Simulation summary

interstitially incorporated C close to where the SiO2 film meets the 4H-SiC(1-100) substrate, 5.1 Å into the amorphous SiO2 from interface 2, bonded to 1 O + 1 Si at charge +2, bonded to 1 O + 2 Si at charge -2, Fermi level at the VBM of 4H-SiC, against graphite / hybrid DFT (HSE06) (remark: one site in one model; includes a wider rearrangement of the stack; not checked against measurements) / E^f (q = 0): 3.92 eV
CH3O(ads) on Ir(111) (1.9 CH3C5H4/nm² preadsorbed), 1.61 nm² cell / r²SCAN+rVV10//rev-vdW-DF2 (remark: the same calculation in rev-vdW-DF2 missed its lab check on clean surfaces) / ΔE_form with CH4, H2O and H2 gases as the energy reference: 1.12 eV
CH3CHOH adsorbed on Mo(110) precovered with 1.7 C6H6 per nm², 1.75 nm² cell / rev-vdW-DF2 (remark: this method missed its lab check on clean surfaces) / ΔE_form with CH4, H2O and H2 gases as the energy reference: 1.25 eV